Relaxed structures from a DFT study of the ligand transfer F* + HCOOH → HCOO* + HF, which hands HCOO to a top Al atom (originally bonded to 6 F) on α-AlF3(01-12) at its sixfold site

They can include metastable forms and reference structures, such as a clean host or a free molecule. Learned potentials proposed many of the starting structures, and made any amorphous part.

A slab (Al48CF144H2O2), relaxed in r2SCAN+rVV10 with the first 56 atoms held:
197
Lattice="13.872 0 0 0.5614 13.8607 0 0 0 27.5" pbc="T T F"
F 6.68 0.451 6
F 13.616 0.451 6.001
F 3.353 3.916 6
F 10.285 3.914 6.001
F 6.958 7.379 6.001
F 13.898 7.383 6
F 3.633 10.847 6
F 10.57 10.849 6
F 1.965 0.369 7.363
F 8.901 0.369 7.363
F 3.991 1.794 7.396
F 10.927 1.794 7.397
F 5.574 3.834 7.363
F 12.509 3.834 7.362
F 0.663 5.26 7.395
F 7.6 5.259 7.396
F 2.246 7.3 7.363
F 9.181 7.299 7.362
F 4.272 8.725 7.396
F 11.207 8.725 7.395
F 5.854 10.765 7.363
F 12.791 10.765 7.363
F 0.944 12.19 7.396
F 7.88 12.19 7.396
Al 0.153 0.141 7.579
Al 7.089 0.141 7.579
Al 3.762 3.606 7.579
Al 10.697 3.606 7.58
Al 0.434 7.072 7.579
Al 7.37 7.071 7.579
Al 4.042 10.536 7.579
Al 10.978 10.537 7.579
Al 3.605 0.18 7.966
Al 10.541 0.18 7.967
Al 0.277 3.646 7.966
Al 7.214 3.645 7.967
Al 3.886 7.111 7.966
Al 10.822 7.111 7.965
Al 0.559 10.576 7.966
Al 7.494 10.576 7.966
F 6.93 1.913 8.076
F 13.866 1.913 8.076
F 2.002 3.298 8.083
F 8.938 3.297 8.086
F 3.603 5.378 8.076
F 10.539 5.378 8.075
F 5.611 6.763 8.085
F 12.546 6.763 8.082
F 7.211 8.843 8.075
F 14.147 8.843 8.077
F 2.283 10.227 8.084
F 9.219 10.228 8.083
F 3.883 12.308 8.076
F 10.819 12.308 8.077
F 5.891 13.693 8.084
F 12.827 13.693 8.084
F 4.143 3.338 9.419
F 0.815 6.802 9.421
F 7.746 6.808 9.424
F 4.421 10.271 9.423
F 11.357 10.266 9.417
F 1.097 13.728 9.42
F 8.028 13.734 9.423
F 11.057 3.359 9.463
F 3.294 0.604 9.616
F 10.224 0.601 9.613
F 6.921 4.072 9.619
F 13.844 4.071 9.613
F 3.57 7.538 9.614
F 10.507 7.518 9.617
F 7.178 11.002 9.614
F 14.116 11 9.615
F 5.46 0.6 10.884
F 12.396 0.585 10.874
F 0.684 2.008 10.871
F 7.607 2.016 10.884
F 2.136 4.065 10.867
F 4.275 5.485 10.88
F 11.211 5.474 10.945
F 5.733 7.534 10.874
F 12.674 7.525 10.865
F 0.946 8.944 10.881
F 7.879 8.951 10.881
F 2.409 10.993 10.876
F 9.342 10.998 10.875
F 4.557 12.413 10.882
F 11.493 12.404 10.866
F 9.075 4.065 10.951
Al 0.276 0.274 11.132
Al 7.213 0.279 11.139
Al 3.883 3.743 11.135
Al 0.549 7.202 11.136
Al 7.486 7.21 11.141
Al 4.16 10.673 11.139
Al 11.095 10.67 11.131
Al 10.828 3.732 11.229
Al 10.68 0.27 11.34
Al 0.425 3.739 11.346
Al 4.022 7.213 11.348
Al 0.695 10.672 11.348
Al 7.63 10.678 11.349
Al 3.745 0.282 11.351
Al 7.354 3.749 11.358
Al 10.958 7.209 11.352
F 3.493 2.044 11.614
F 10.434 2.013 11.628
F 5.595 3.421 11.598
F 12.563 3.391 11.609
F 7.092 5.516 11.614
F 14.046 5.503 11.617
F 2.269 6.888 11.61
F 9.2 6.897 11.617
F 3.772 8.977 11.615
F 10.704 8.979 11.596
F 5.876 10.355 11.614
F 12.813 10.351 11.61
F 7.379 12.441 11.614
F 14.323 12.436 11.615
F 2.554 13.813 11.614
F 9.488 13.804 11.612
F 6.921 0.744 12.881
F 13.833 0.743 12.868
F 3.58 4.208 12.874
F 7.164 7.683 12.875
F 14.113 7.668 12.873
F 3.851 11.141 12.877
F 10.787 11.137 12.87
F 10.589 4.114 12.979
F 4.139 0.008 13.07
F 0.855 3.463 13.058
F 7.692 3.475 13.076
F 4.41 6.943 13.069
F 11.367 6.999 13.059
F 1.09 10.398 13.067
F 8.015 10.403 13.07
F 11.62 13.812 13.061
F 2.125 0.642 14.404
F 4.272 2.144 14.41
F 11.21 2.067 14.385
F 5.718 4.111 14.447
F 12.718 4.105 14.36
F 0.956 5.614 14.441
F 7.862 5.63 14.428
F 2.392 7.579 14.406
F 9.319 7.621 14.399
F 4.539 9.08 14.414
F 11.498 9.085 14.426
F 6.002 11.036 14.432
F 12.947 11.043 14.396
F 1.238 12.537 14.395
F 8.151 12.541 14.391
Al 0.388 0.41 14.507
Al 7.304 0.416 14.532
F 9.059 0.616 14.513
Al 3.982 3.884 14.524
Al 0.649 7.35 14.521
Al 7.585 7.362 14.523
Al 4.259 10.816 14.525
Al 11.203 10.809 14.514
Al 10.976 3.841 14.744
Al 3.885 0.401 14.908
Al 10.842 0.375 14.87
Al 0.558 3.86 14.883
Al 7.493 3.869 14.913
Al 4.154 7.332 14.907
Al 11.085 7.334 14.892
Al 0.834 10.795 14.901
Al 7.772 10.799 14.909
F 9.244 3.527 15.041
F 10.738 5.59 15.018
F 5.678 0.078 15.102
F 12.639 0.063 15.097
F 0.246 2.049 15.129
F 7.159 2.054 15.136
F 2.359 3.549 15.097
F 3.84 5.533 15.123
F 5.952 7.039 15.1
F 12.901 7.024 15.102
F 0.523 8.999 15.129
F 7.447 9.008 15.142
F 2.632 10.49 15.103
F 9.574 10.493 15.087
F 11.083 12.449 15.14
F 4.127 12.462 15.129
F 10.621 0.715 16.529
F 3.585 0.82 16.489
O 11.346 3.598 16.518
F 0.294 4.228 16.499
F 7.211 4.269 16.505
F 3.848 7.744 16.49
F 10.807 7.744 16.484
F 0.529 11.23 16.478
F 7.508 11.244 16.49
H 11.405 1.539 17.544
C 11.886 3.353 17.6
O 11.899 2.188 18.137
H 12.371 4.134 18.182

A slab (Al48CF144H2O2), relaxed in r2SCAN+rVV10 with the first 56 atoms held:
197
Lattice="13.872 0 0 0.5614 13.8607 0 0 0 27.5" pbc="T T F"
F 6.68 0.451 6
F 13.616 0.451 6.001
F 3.353 3.916 6
F 10.285 3.914 6.001
F 6.958 7.379 6.001
F 13.898 7.383 6
F 3.633 10.847 6
F 10.57 10.849 6
F 1.965 0.369 7.363
F 8.901 0.369 7.363
F 3.991 1.794 7.396
F 10.927 1.794 7.397
F 5.574 3.834 7.363
F 12.509 3.834 7.362
F 0.663 5.26 7.395
F 7.6 5.259 7.396
F 2.246 7.3 7.363
F 9.181 7.299 7.362
F 4.272 8.725 7.396
F 11.207 8.725 7.395
F 5.854 10.765 7.363
F 12.791 10.765 7.363
F 0.944 12.19 7.396
F 7.88 12.19 7.396
Al 0.153 0.141 7.579
Al 7.089 0.141 7.579
Al 3.762 3.606 7.579
Al 10.697 3.606 7.58
Al 0.434 7.072 7.579
Al 7.37 7.071 7.579
Al 4.042 10.536 7.579
Al 10.978 10.537 7.579
Al 3.605 0.18 7.966
Al 10.541 0.18 7.967
Al 0.277 3.646 7.966
Al 7.214 3.645 7.967
Al 3.886 7.111 7.966
Al 10.822 7.111 7.965
Al 0.559 10.576 7.966
Al 7.494 10.576 7.966
F 6.93 1.913 8.076
F 13.866 1.913 8.076
F 2.002 3.298 8.083
F 8.938 3.297 8.086
F 3.603 5.378 8.076
F 10.539 5.378 8.075
F 5.611 6.763 8.085
F 12.546 6.763 8.082
F 7.211 8.843 8.075
F 14.147 8.843 8.077
F 2.283 10.227 8.084
F 9.219 10.228 8.083
F 3.883 12.308 8.076
F 10.819 12.308 8.077
F 5.891 13.693 8.084
F 12.827 13.693 8.084
F 4.138 3.341 9.42
F 0.813 6.804 9.423
F 7.746 6.806 9.423
F 4.42 10.27 9.423
F 11.355 10.264 9.419
F 1.097 13.731 9.421
F 8.027 13.735 9.423
F 11.053 3.357 9.459
F 3.294 0.607 9.615
F 10.227 0.599 9.615
F 6.924 4.077 9.616
F 13.858 4.068 9.618
F 3.569 7.538 9.614
F 10.505 7.521 9.615
F 7.179 10.999 9.615
F 14.117 10.998 9.615
F 5.459 0.6 10.88
F 12.399 0.587 10.873
F 0.693 2.009 10.878
F 7.61 2.017 10.887
F 2.144 4.073 10.895
F 4.277 5.485 10.881
F 11.21 5.474 10.924
F 5.733 7.534 10.872
F 12.672 7.524 10.867
F 0.946 8.944 10.884
F 7.877 8.947 10.887
F 2.409 10.993 10.877
F 9.341 10.993 10.878
F 4.558 12.413 10.877
F 11.491 12.401 10.865
F 9.071 4.06 10.973
Al 0.277 0.275 11.137
Al 7.213 0.277 11.138
Al 3.886 3.743 11.138
Al 0.548 7.202 11.14
Al 7.484 7.208 11.138
Al 4.159 10.675 11.139
Al 11.095 10.667 11.135
Al 10.835 3.73 11.219
Al 3.744 0.281 11.347
Al 10.684 0.267 11.346
Al 7.348 3.748 11.348
Al 4.02 7.215 11.347
Al 0.43 3.738 11.358
Al 10.957 7.205 11.35
Al 0.694 10.673 11.35
Al 7.629 10.676 11.351
F 3.492 2.044 11.616
F 10.435 2.016 11.626
F 5.596 3.41 11.58
F 12.568 3.387 11.603
F 7.088 5.512 11.612
F 14.042 5.503 11.618
F 2.269 6.888 11.611
F 9.198 6.891 11.613
F 3.772 8.978 11.614
F 10.704 8.974 11.599
F 12.813 10.349 11.611
F 5.875 10.355 11.614
F 7.379 12.439 11.616
F 14.323 12.436 11.615
F 2.555 13.81 11.613
F 9.487 13.805 11.608
F 6.907 0.745 12.877
F 13.839 0.741 12.873
F 3.65 4.211 12.893
F 7.159 7.661 12.878
F 14.11 7.667 12.876
F 3.853 11.144 12.878
F 10.785 11.129 12.873
F 10.619 4.142 12.959
F 4.136 -0.001 13.065
F 0.859 3.47 13.07
F 7.604 3.485 13.089
F 4.411 6.951 13.067
F 11.36 6.982 13.06
F 1.089 10.398 13.069
F 8.011 10.396 13.072
F 11.636 13.801 13.055
F 11.255 2.068 14.328
F 2.125 0.636 14.418
F 9.059 0.617 14.417
F 4.29 2.143 14.368
F 12.733 4.128 14.378
F 0.967 5.618 14.438
F 2.388 7.594 14.405
F 9.308 7.583 14.383
F 4.54 9.084 14.419
F 11.482 9.077 14.435
F 6.002 11.035 14.431
F 12.944 11.033 14.403
F 1.233 12.537 14.4
F 8.158 12.528 14.399
Al 0.38 0.414 14.519
Al 7.318 0.399 14.519
F 7.833 5.604 14.491
Al 0.643 7.347 14.526
Al 7.575 7.354 14.525
Al 4.258 10.822 14.527
Al 11.199 10.81 14.521
Al 3.984 3.875 14.554
Al 11.005 3.821 14.711
F 5.73 4.09 14.716
Al 3.891 0.404 14.896
Al 10.841 0.391 14.879
F 9.264 3.462 14.918
Al 7.526 3.828 14.912
Al 0.563 3.863 14.916
Al 4.14 7.341 14.903
Al 11.079 7.318 14.893
Al 0.831 10.796 14.905
Al 7.77 10.791 14.912
F 10.736 5.562 15.041
F 5.687 0.075 15.085
F 12.636 0.062 15.108
F 0.251 2.054 15.133
F 2.37 3.53 15.106
F 3.823 5.542 15.106
F 5.944 7.035 15.103
F 12.891 7.021 15.105
F 0.518 8.997 15.132
F 7.449 8.996 15.142
F 2.633 10.494 15.103
F 9.568 10.486 15.092
F 4.134 12.467 15.138
F 11.078 12.451 15.138
F 7.18 2.032 15.164
F 10.532 0.798 16.477
F 3.623 0.86 16.474
O 11.32 3.505 16.495
F 0.343 4.261 16.517
F 3.852 7.74 16.492
F 10.759 7.724 16.478
F 0.537 11.223 16.485
F 7.495 11.223 16.495
F 7.568 4.16 16.584
H 8.955 3.705 17.314
C 10.827 3.185 17.582
O 9.612 3.331 17.967
H 11.47 2.758 18.351

A slab (Al48CF144H2O2), relaxed in r2SCAN+rVV10 with the first 56 atoms held:
197
Lattice="13.872 0 0 0.5614 13.8607 0 0 0 27.5" pbc="T T F"
F 6.68 0.451 6
F 13.616 0.451 6.001
F 3.353 3.916 6
F 10.285 3.914 6.001
F 6.958 7.379 6.001
F 13.898 7.383 6
F 3.633 10.847 6
F 10.57 10.849 6
F 1.965 0.369 7.363
F 8.901 0.369 7.363
F 3.991 1.794 7.396
F 10.927 1.794 7.397
F 5.574 3.834 7.363
F 12.509 3.834 7.362
F 0.663 5.26 7.395
F 7.6 5.259 7.396
F 2.246 7.3 7.363
F 9.181 7.299 7.362
F 4.272 8.725 7.396
F 11.207 8.725 7.395
F 5.854 10.765 7.363
F 12.791 10.765 7.363
F 0.944 12.19 7.396
F 7.88 12.19 7.396
Al 0.153 0.141 7.579
Al 7.089 0.141 7.579
Al 3.762 3.606 7.579
Al 10.697 3.606 7.58
Al 0.434 7.072 7.579
Al 7.37 7.071 7.579
Al 4.042 10.536 7.579
Al 10.978 10.537 7.579
Al 3.605 0.18 7.966
Al 10.541 0.18 7.967
Al 0.277 3.646 7.966
Al 7.214 3.645 7.967
Al 3.886 7.111 7.966
Al 10.822 7.111 7.965
Al 0.559 10.576 7.966
Al 7.494 10.576 7.966
F 6.93 1.913 8.076
F 13.866 1.913 8.076
F 2.002 3.298 8.083
F 8.938 3.297 8.086
F 3.603 5.378 8.076
F 10.539 5.378 8.075
F 5.611 6.763 8.085
F 12.546 6.763 8.082
F 7.211 8.843 8.075
F 14.147 8.843 8.077
F 2.283 10.227 8.084
F 9.219 10.228 8.083
F 3.883 12.308 8.076
F 10.819 12.308 8.077
F 5.891 13.693 8.084
F 12.827 13.693 8.084
F 4.139 3.34 9.423
F 11.074 3.339 9.419
F 0.813 6.797 9.421
F 7.745 6.806 9.424
F 4.425 10.27 9.419
F 1.097 13.731 9.419
F 8.029 13.74 9.426
F 11.339 10.292 9.458
F 3.294 0.607 9.615
F 10.222 0.585 9.616
F 6.898 4.071 9.615
F 13.833 4.069 9.613
F 3.572 7.534 9.615
F 10.511 7.517 9.617
F 7.199 11.005 9.617
F 14.125 11.003 9.613
F 5.458 0.608 10.883
F 12.393 0.593 10.864
F 0.666 2.012 10.875
F 7.602 2.022 10.883
F 2.126 4.061 10.872
F 9.061 4.072 10.883
F 4.274 5.482 10.884
F 11.21 5.467 10.89
F 5.736 7.532 10.881
F 12.675 7.512 10.88
F 0.963 8.937 10.869
F 7.885 8.949 10.883
F 2.418 10.998 10.864
F 9.354 10.999 10.939
F 4.559 12.418 10.881
F 11.495 12.409 10.96
Al 0.272 0.27 11.132
Al 7.209 0.282 11.143
Al 3.877 3.744 11.139
Al 10.814 3.738 11.136
Al 0.554 7.204 11.137
Al 7.489 7.212 11.141
Al 4.164 10.675 11.135
Al 11.107 10.657 11.22
Al 10.677 0.283 11.344
Al 0.413 3.741 11.345
Al 0.707 10.667 11.344
Al 3.744 0.284 11.35
Al 7.347 3.752 11.351
Al 4.023 7.213 11.351
Al 10.959 7.197 11.358
Al 7.635 10.681 11.356
F 3.49 2.046 11.616
F 10.417 2.047 11.585
F 5.593 3.424 11.613
F 12.532 3.411 11.607
F 7.092 5.513 11.614
F 14.041 5.502 11.616
F 2.27 6.882 11.613
F 9.201 6.874 11.611
F 10.71 8.943 11.618
F 3.773 8.976 11.614
F 12.843 10.322 11.604
F 5.877 10.355 11.599
F 7.376 12.449 11.614
F 14.327 12.434 11.615
F 2.552 13.819 11.612
F 9.486 13.827 11.627
F 13.83 0.742 12.866
F 6.911 0.758 12.883
F 3.559 4.209 12.877
F 10.504 4.151 12.891
F 7.182 7.678 12.879
F 14.117 7.673 12.873
F 3.861 11.143 12.873
F 10.859 11.034 12.961
F 4.139 0.019 13.071
F 11.077 0.137 13.071
F 0.809 3.462 13.063
F 7.729 3.481 13.072
F 4.408 6.937 13.072
F 11.339 6.88 13.072
F 1.144 10.389 13.051
F 7.973 10.408 13.074
F 13.004 11.048 14.329
F 2.121 0.659 14.398
F 4.26 2.155 14.428
F 5.708 4.119 14.409
F 12.652 4.083 14.375
F 0.937 5.603 14.402
F 7.858 5.618 14.409
F 2.394 7.561 14.423
F 9.329 7.556 14.442
F 11.506 9.003 14.361
F 4.541 9.077 14.4
F 1.255 12.545 14.406
F 8.155 12.567 14.406
Al 0.385 0.414 14.507
Al 7.299 0.432 14.534
F 9.048 0.702 14.522
Al 3.967 3.891 14.526
Al 10.908 3.891 14.549
Al 0.651 7.344 14.52
Al 7.586 7.359 14.53
Al 4.261 10.815 14.524
F 5.999 11.041 14.456
F 11.189 2.148 14.648
Al 11.263 10.743 14.716
Al 3.875 0.404 14.91
Al 10.819 0.372 14.893
Al 0.54 3.861 14.894
Al 7.466 3.882 14.907
Al 4.16 7.335 14.911
Al 11.106 7.329 14.915
Al 0.837 10.793 14.875
Al 7.782 10.8 14.91
F 11.014 12.498 14.945
F 9.532 10.451 15.039
F 5.673 0.101 15.108
F 12.631 0.07 15.086
F 0.238 2.055 15.121
F 7.145 2.083 15.131
F 2.34 3.562 15.104
F 9.265 3.578 15.1
F 3.842 5.534 15.139
F 5.955 7.022 15.097
F 12.911 7 15.109
F 0.528 8.994 15.128
F 7.439 8.996 15.145
F 2.637 10.486 15.104
F 4.12 12.467 15.119
F 10.799 5.52 15.153
F 3.567 0.808 16.494
F 0.214 4.27 16.473
F 7.178 4.294 16.493
F 10.821 7.696 16.512
F 3.873 7.764 16.492
O 11.682 10.537 16.496
F 0.562 11.225 16.474
F 7.515 11.246 16.494
F 10.61 0.476 16.581
H 11.562 12.917 17.309
C 12.05 11.031 17.566
O 11.94 12.252 17.949
H 12.494 10.386 18.324

A slab (Al48CF143HO2), relaxed in r2SCAN+rVV10 with the first 56 atoms held:
195
Lattice="13.872 0 0 0.5614 13.8607 0 0 0 27.5" pbc="T T F"
F 6.68 0.451 6
F 13.616 0.451 6.001
F 3.353 3.916 6
F 10.285 3.914 6.001
F 6.958 7.379 6.001
F 13.898 7.383 6
F 3.633 10.847 6
F 10.57 10.849 6
F 1.965 0.369 7.363
F 8.901 0.369 7.363
F 3.991 1.794 7.396
F 10.927 1.794 7.397
F 5.574 3.834 7.363
F 12.509 3.834 7.362
F 0.663 5.26 7.395
F 7.6 5.259 7.396
F 2.246 7.3 7.363
F 9.181 7.299 7.362
F 4.272 8.725 7.396
F 11.207 8.725 7.395
F 5.854 10.765 7.363
F 12.791 10.765 7.363
F 0.944 12.19 7.396
F 7.88 12.19 7.396
Al 0.153 0.141 7.579
Al 7.089 0.141 7.579
Al 3.762 3.606 7.579
Al 10.697 3.606 7.58
Al 0.434 7.072 7.579
Al 7.37 7.071 7.579
Al 4.042 10.536 7.579
Al 10.978 10.537 7.579
Al 3.605 0.18 7.966
Al 10.541 0.18 7.967
Al 0.277 3.646 7.966
Al 7.214 3.645 7.967
Al 3.886 7.111 7.966
Al 10.822 7.111 7.965
Al 0.559 10.576 7.966
Al 7.494 10.576 7.966
F 6.93 1.913 8.076
F 13.866 1.913 8.076
F 2.002 3.298 8.083
F 8.938 3.297 8.086
F 3.603 5.378 8.076
F 10.539 5.378 8.075
F 5.611 6.763 8.085
F 12.546 6.763 8.082
F 7.211 8.843 8.075
F 14.147 8.843 8.077
F 2.283 10.227 8.084
F 9.219 10.228 8.083
F 3.883 12.308 8.076
F 10.819 12.308 8.077
F 5.891 13.693 8.084
F 12.827 13.693 8.084
F 4.137 3.343 9.425
F 11.08 3.336 9.422
F 0.811 6.806 9.423
F 7.748 6.802 9.418
F 4.416 10.272 9.426
F 11.364 10.259 9.414
F 1.1 13.736 9.423
F 8.011 13.756 9.458
F 3.308 0.601 9.621
F 10.229 0.619 9.606
F 6.9 4.053 9.618
F 13.835 4.069 9.615
F 3.57 7.534 9.615
F 10.508 7.531 9.614
F 7.178 10.992 9.613
F 14.119 11 9.617
F 5.462 0.6 10.939
F 12.404 0.605 10.85
F 0.668 2.019 10.892
F 7.606 2.011 10.944
F 2.125 4.068 10.876
F 9.068 4.058 10.868
F 4.271 5.485 10.887
F 11.209 5.476 10.885
F 5.733 7.533 10.876
F 12.671 7.525 10.877
F 0.946 8.95 10.887
F 7.885 8.939 10.868
F 2.408 10.996 10.888
F 9.35 10.981 10.861
F 4.556 12.413 10.894
F 11.511 12.406 10.854
Al 0.276 0.279 11.14
Al 3.879 3.744 11.144
Al 10.814 3.736 11.136
Al 0.552 7.209 11.139
Al 7.486 7.207 11.134
Al 4.164 10.674 11.144
Al 11.098 10.669 11.123
Al 7.216 0.267 11.222
Al 10.69 0.275 11.32
Al 0.415 3.749 11.35
Al 10.957 7.206 11.347
Al 7.634 10.665 11.348
Al 3.747 0.283 11.367
Al 7.35 3.745 11.353
Al 4.022 7.214 11.352
Al 0.695 10.679 11.354
F 3.484 2.049 11.616
F 10.443 2.035 11.619
F 5.593 3.431 11.619
F 12.533 3.423 11.612
F 7.095 5.514 11.595
F 14.036 5.511 11.616
F 2.266 6.889 11.614
F 9.204 6.885 11.61
F 3.768 8.975 11.615
F 10.715 8.97 11.611
F 5.878 10.339 11.61
F 12.813 10.351 11.611
F 7.387 12.412 11.619
F 14.314 12.443 11.616
F 2.547 13.821 11.614
F 9.52 13.786 11.597
F 13.826 0.738 12.89
F 3.555 4.211 12.879
F 10.505 4.185 12.881
F 7.179 7.669 12.872
F 14.113 7.677 12.876
F 3.854 11.136 12.882
F 10.788 11.148 12.853
F 11.173 0.01 13.025
F 6.951 0.658 12.963
F 4.095 0.015 13.091
F 0.801 3.477 13.072
F 7.761 3.545 13.062
F 4.409 6.945 13.073
F 11.345 6.918 13.065
F 1.072 10.417 13.081
F 8.032 10.356 13.058
F 9.13 0.701 14.172
F 11.492 9.064 14.346
F 8.198 12.488 14.345
F 4.253 2.159 14.434
F 5.708 4.149 14.404
F 12.651 4.113 14.394
F 0.935 5.614 14.414
F 7.878 5.63 14.44
F 2.394 7.572 14.418
F 9.337 7.574 14.413
F 4.534 9.08 14.424
F 6.01 11.024 14.412
F 12.928 11.025 14.442
F 1.154 12.549 14.445
Al 0.353 0.426 14.545
F 2.097 0.619 14.472
F 11.21 2.155 14.548
Al 3.972 3.89 14.527
Al 10.911 3.909 14.532
Al 0.654 7.351 14.522
Al 7.588 7.362 14.524
Al 4.267 10.819 14.532
Al 11.192 10.792 14.492
Al 7.406 0.377 14.713
Al 10.78 0.389 14.791
Al 3.911 0.398 14.934
Al 0.546 3.873 14.906
Al 7.469 3.879 14.893
Al 4.158 7.333 14.916
Al 11.1 7.343 14.896
Al 0.827 10.79 14.928
Al 7.781 10.805 14.893
F 7.162 2.126 15.015
F 5.682 0.081 15.09
F 0.222 2.075 15.132
F 2.339 3.569 15.106
F 9.293 3.577 15.115
F 3.835 5.537 15.135
F 10.792 5.547 15.147
F 5.958 7.034 15.096
F 12.898 7.024 15.089
F 0.524 8.992 15.136
F 7.468 8.998 15.133
F 2.626 10.504 15.098
F 9.593 10.461 15.102
F 11.052 12.465 15.06
F 12.562 0.137 15.153
F 4.14 12.453 15.151
O 8.039 0.208 16.451
O 10.245 0.677 16.515
F 3.6 0.817 16.514
F 0.221 4.282 16.486
F 7.199 4.265 16.492
F 3.865 7.746 16.5
F 10.836 7.806 16.471
F 0.524 11.192 16.514
F 7.505 11.201 16.484
C 9.108 0.469 17.044
H 9.071 0.525 18.136

A slab (Al48CF143HO2), relaxed in r2SCAN+rVV10 with the first 56 atoms held:
195
Lattice="13.872 0 0 0.5614 13.8607 0 0 0 25" pbc="T T F"
F 6.68 0.451 6
F 13.616 0.451 6.001
F 3.353 3.916 6
F 10.285 3.914 6.001
F 6.958 7.379 6.001
F 13.898 7.383 6
F 3.633 10.847 6
F 10.57 10.849 6.001
F 1.965 0.369 7.363
F 8.901 0.369 7.363
F 3.991 1.794 7.396
F 10.927 1.794 7.397
F 5.574 3.834 7.363
F 12.509 3.834 7.362
F 0.663 5.26 7.395
F 7.6 5.259 7.396
F 2.246 7.3 7.363
F 9.181 7.299 7.362
F 4.272 8.725 7.396
F 11.207 8.725 7.395
F 5.854 10.765 7.363
F 12.791 10.765 7.363
F 0.944 12.19 7.396
F 7.88 12.19 7.396
Al 0.153 0.141 7.579
Al 7.089 0.141 7.579
Al 3.762 3.606 7.579
Al 10.697 3.606 7.58
Al 0.434 7.072 7.579
Al 7.37 7.071 7.579
Al 4.042 10.536 7.579
Al 10.978 10.537 7.579
Al 3.605 0.18 7.966
Al 10.541 0.18 7.967
Al 0.277 3.646 7.966
Al 7.214 3.645 7.967
Al 3.886 7.111 7.966
Al 10.822 7.111 7.965
Al 0.559 10.576 7.966
Al 7.494 10.576 7.966
F 6.93 1.913 8.076
F 13.866 1.913 8.076
F 2.002 3.298 8.083
F 8.938 3.297 8.086
F 3.603 5.378 8.076
F 10.539 5.378 8.075
F 5.611 6.763 8.085
F 12.546 6.763 8.082
F 7.211 8.843 8.075
F 14.147 8.843 8.077
F 2.283 10.227 8.084
F 9.219 10.228 8.083
F 3.883 12.308 8.076
F 10.819 12.308 8.077
F 5.891 13.693 8.084
F 12.827 13.693 8.084
F 4.14 3.338 9.418
F 0.812 6.806 9.424
F 7.747 6.81 9.425
F 4.421 10.27 9.424
F 11.353 10.263 9.423
F 1.098 13.727 9.418
F 8.028 13.731 9.42
F 11.058 3.359 9.458
F 3.294 0.604 9.615
F 10.218 0.604 9.608
F 6.917 4.077 9.615
F 13.846 4.069 9.615
F 3.573 7.538 9.615
F 10.514 7.521 9.621
F 7.182 11.001 9.616
F 14.116 10.999 9.616
F 5.461 0.6 10.882
F 12.394 0.584 10.871
F 0.684 2.007 10.869
F 7.605 2.016 10.872
F 2.136 4.065 10.87
F 9.073 4.065 10.945
F 4.277 5.485 10.879
F 11.216 5.478 10.931
F 5.736 7.536 10.88
F 12.675 7.527 10.881
F 0.947 8.946 10.886
F 7.882 8.951 10.884
F 2.41 10.993 10.877
F 9.345 10.996 10.888
F 4.558 12.412 10.88
F 11.488 12.401 10.854
Al 0.278 0.275 11.13
Al 7.212 0.279 11.133
Al 3.881 3.743 11.134
Al 0.552 7.202 11.142
Al 7.489 7.21 11.143
Al 4.161 10.673 11.139
Al 11.097 10.668 11.141
Al 10.828 3.737 11.221
Al 3.746 0.281 11.348
Al 10.677 0.268 11.323
Al 7.351 3.749 11.348
Al 0.696 10.674 11.349
Al 0.425 3.738 11.352
Al 4.024 7.212 11.351
Al 10.961 7.206 11.364
Al 7.631 10.678 11.352
F 3.493 2.042 11.614
F 10.43 2.014 11.614
F 5.593 3.419 11.59
F 12.56 3.391 11.607
F 7.092 5.515 11.612
F 14.046 5.503 11.619
F 2.272 6.889 11.612
F 9.203 6.895 11.619
F 3.773 8.977 11.616
F 10.709 8.977 11.614
F 5.878 10.356 11.615
F 12.814 10.355 11.616
F 7.379 12.442 11.614
F 14.323 12.438 11.614
F 2.555 13.811 11.613
F 9.486 13.806 11.605
F 6.931 0.747 12.877
F 13.835 0.743 12.865
F 3.587 4.21 12.873
F 7.178 7.682 12.88
F 14.121 7.672 12.879
F 3.851 11.14 12.877
F 10.796 11.146 12.889
F 10.594 4.156 12.962
F 11.607 13.761 13.036
F 4.149 0.002 13.064
F 0.853 3.456 13.061
F 7.672 3.463 13.063
F 4.413 6.945 13.072
F 11.357 6.979 13.082
F 1.088 10.409 13.072
F 8.022 10.404 13.073
F 11.218 2.049 14.173
F 2.138 0.644 14.386
F 4.282 2.142 14.394
F 12.723 4.082 14.375
F 0.959 5.613 14.412
F 7.856 5.615 14.412
F 2.398 7.581 14.424
F 9.331 7.574 14.428
F 4.543 9.08 14.418
F 6.004 11.034 14.423
F 12.946 11.058 14.412
F 1.243 12.543 14.412
F 8.154 12.543 14.383
Al 0.403 0.418 14.501
Al 7.301 0.412 14.527
F 9.066 0.609 14.549
Al 3.983 3.882 14.524
F 5.719 4.109 14.465
Al 0.655 7.345 14.528
Al 7.593 7.352 14.528
F 11.479 9.093 14.461
Al 4.26 10.815 14.525
Al 11.207 10.829 14.539
Al 10.988 3.791 14.709
Al 10.866 0.412 14.806
Al 3.89 0.403 14.899
Al 0.563 3.865 14.905
Al 7.494 3.862 14.898
Al 4.16 7.331 14.914
Al 11.096 7.301 14.926
Al 0.838 10.794 14.908
Al 7.769 10.8 14.907
F 9.24 3.492 14.973
F 5.681 0.07 15.099
F 12.638 0.074 15.068
F 0.261 2.042 15.143
F 7.157 2.046 15.134
F 2.366 3.54 15.094
F 3.843 5.533 15.123
F 10.791 5.526 15.104
F 5.962 7.038 15.103
F 12.908 7.024 15.111
F 0.525 9.001 15.126
F 7.471 9.005 15.138
F 2.635 10.491 15.106
F 9.577 10.536 15.111
F 4.13 12.464 15.126
F 11.106 12.501 15.189
F 3.594 0.831 16.478
O 10.736 1.038 16.518
O 11.272 3.23 16.457
F 0.321 4.269 16.5
F 7.261 4.252 16.5
F 3.875 7.745 16.499
F 10.805 7.729 16.507
F 0.533 11.224 16.487
F 7.487 11.252 16.484
C 11.032 2.154 17.047
H 11.077 2.167 18.14
